TM predicts that Ag4Co3IrTe8 [R-3m, No. 166] has a computed VBM–CBM gap of 0.0 eV.
AM05 gives Ir5Al6 [Immm, No. 71] (remark: doubtful: it includes the strain energy of another functional's geometry) a heat of formation of -0.9 eV/atom.
PET-OMat-S (machine-learned potential) predicts that Y2Zr2Rh3 [R-3m, No. 166] (under biaxial strain of +1% in the (0001) plane) has a strain energy of 1.920 meV per atom and a mean in-plane normal stress in the tension-positive convention of 1.442 GPa.
HSEsol predicts that Fe3Co6Ni2Pd4 [Cm] (Cm order with 67% unlike pairs) has a maximum local spin moment of 3.276 μB.
PET-OMat-S (machine-learned potential) predicts that FeCoNi4 [P21/m, No. 11] has a heat of formation of 0.0 eV/atom.
vdW-DF2 gives TaVW2 [Fm-3m, No. 225] a heat of formation of 0.0 eV/atom.
DFT-r2SCAN gives Nb3Mo13 [Amm2, No. 38] (10 GPa) an a-axis lattice constant of 8.864 angstrom, a lattice constant b of 6.284 angstrom, a c-axis lattice parameter of 8.874 angstrom, a mass density of 10.25 g cm⁻³, an average distance from each atom to its closest neighbor of 2.703 angstrom and a shortest Mo nearest-neighbour distance of 2.694 angstrom.
MACE-MPA-0 (machine-learned potential) gives CsAuHgTe2 [Cmme, No. 67] a Voigt–Reuss–Hill shear modulus of 4.34 GPa, a modulus of elasticity (Hill average) of 11.87 GPa, a ν_H of 0.366, a polycrystalline P-wave velocity of 1.767 km s⁻¹, a transverse wave speed c_T in a polycrystalline solid of 0.813 km s⁻¹ and a Debye characteristic temperature from elastic data of 79.96 K.
SevenNet-l3i5 (machine-learned potential) gives WRe3P6Sb2 [Cm] (remark: doubtful: it relaxed to a cell whose proportions differ from the given one's by over 8%) a heat of formation of -0.2 eV/atom.
DFT-PBEsol predicts that Y2PN2 [I4/mmm, No. 139] (fixed U2PN2 cell) has an average distance from each atom to its closest neighbor of 2.361 angstrom and a mean Y-site bond distance (CN = 4) of 2.189 angstrom.
DFT-PBEsol gives SrAgTeCl [P4/nmm, No. 129] an elastic stiffness constant C13 of 29.92 GPa, an elastic stiffness constant C33 of 49.71 GPa, an elastic stiffness constant C44 of 1.89 GPa and a ν_H of 0.408.
DFT-HSE06 gives La4Au3Pb [Pmm2, No. 25] a density of electronic states g(E) within roughly 0.2 eV on either side of the Fermi level of 0.768 states/eV per atom, a Voigt–Reuss–Hill shear modulus of 14.15 GPa, a modulus of elasticity (Hill average) of 39.40 GPa, a ν_H of 0.392, a polycrystalline P-wave velocity of 2.888 km s⁻¹ and a transverse wave speed c_T in a polycrystalline solid of 1.218 km s⁻¹.
DFT-HSE06 predicts that Mg2CuScS4 [Fmm2, No. 42] has a computed VBM–CBM gap of 3.2 eV.
DFT-r2SCAN predicts that Ga5Al3AsSb7 [Pmm2, No. 25] has an a-axis lattice constant of 4.309 angstrom, a lattice constant b of 8.629 angstrom, a c-axis lattice parameter of 12.17 angstrom, a mass density of 4.977 g cm⁻³ and an average distance from each atom to its closest neighbor of 2.613 angstrom.
r2SCAN+SOC gives Ti3TaC3 [Cmcm, No. 63] a density of electronic states g(E) within roughly 0.4 eV on either side of the Fermi level of 0.347 states/eV per atom.
DFT-HSE06 predicts that Zr3MoC4 [I4/mmm, No. 139] has a bulk modulus of 267 GPa.